| formula | space group | case | theory | result |
|---|---|---|---|---|
| CdHgZn2Se4 | Pm | - | HSE | atomic volume 26 Å³ per atom |
| WAlO4 | C2/m | substitutional scandium on the tungsten site (Sc(W)), 1 in 6 | optB88-vdW | M_tot per cell 1 Bohr magnetons; maximum local spin moment 0.358 Bohr magnetons |
| MoReS3Te | Pmn21 | - | rVV10 | bulk elastic modulus 48 GPa |
| SrAgCu2 | R3m | (11-20) surface, 8.6 Å film | r²SCAN | nearest-neighbor distance averaged over all atoms 2.646 Å; slab thickness between the outermost nuclei 6.580 Å; min. internuclear distance 2.424 Å |
| Bi2STeCl2 | P3m1 | - | r2SCAN+D3(BJ) | a-axis length 4.145 Å; length of lattice vector c 12.31 Å |
| YCuS2 | P3m1 | - | GW (G0W0 from PBE) | theoretical band gap 2.1 eV |
| NbWMo | - | (110) film, about 8 Å thick ({10-10} on the underlying hexagonal axes), with Al for the outermost W | HSE | vacuum work function 4.0 eV |
| RbSb2Se4 | P-1 | (110) surface, 10.6 Å film | r2SCAN+D3(BJ)-ATM | valence band maximum below the vacuum level 4.8 eV |